First-principles data

We ran r2SCAN+SOC on GaRu2Nb (space group Fm-3m) (at the lattice parameters of VRu2Ga) and found that its density of states within about 0.2 eV of the Fermi level is 0.053 states/eV per atom.

When aluminum niobate (AlNbO4) (space group I-4m2) is calculated with AM05, the formation energy is -2.83 eV/atom.